compound	functional	remark	log10 of an upper bound on the high-pressure rate constant in s⁻¹ (200 °C)	log10 of an upper bound on the high-pressure rate constant in s⁻¹ (300 °C)	log10 of an upper bound on the high-pressure rate constant in s⁻¹ (400 °C)
gas-phase reaction InH3(SMe2) → InH3 + Me2S	a collision-limit estimate on ωB97M-V//PBE0-D3(BJ)	not checked against measurements	9.5	10.7	11.5
gas-phase reaction Bi(CF3)Cl2 → BiCl2 + CF3	a collision-limit estimate on PBE0-D3(BJ)	not checked against measurements	-0.4	3.0	5.3
gas-phase reaction Y(NEt2)3 → Y(NEt2)2 + NEt2	a collision-limit estimate on ωB97M-V//PBE0-D3(BJ)	not checked against measurements	-19.7	-12.6	-7.6
gas-phase reaction In(OiPr) → In + OiPr	a collision-limit estimate on ωB97M(2)//PBE0-D3(BJ)	not checked against measurements; spin-orbit coupling is treated only roughly	-22.2	-15.5	-10.8
gas-phase reaction PbMe → Pb + Me	a collision-limit estimate on ωB97M-V//PBE0-D3(BJ)	not checked against measurements; spin-orbit coupling is treated only roughly	-0.9	1.9	3.8
gas-phase reaction Ti(iBu)(OMe)3 → Ti(OMe)3 + iBu	a collision-limit estimate on CCSD(T)//PBE0-D3(BJ)	not checked against measurements	-4.2	0.4	3.7
gas-phase reaction WHF5 → WF5 + H	a collision-limit estimate on CCSD(T)//PBE0-D3(BJ)	not checked against measurements	-4.9	-1.0	1.7
the gas-phase reaction Se(OiPr)2 → Se(OiPr) + OiPr	a collision-limit estimate on PBE0-D3(BJ)	not checked against measurements	-5.4	-0.9	2.3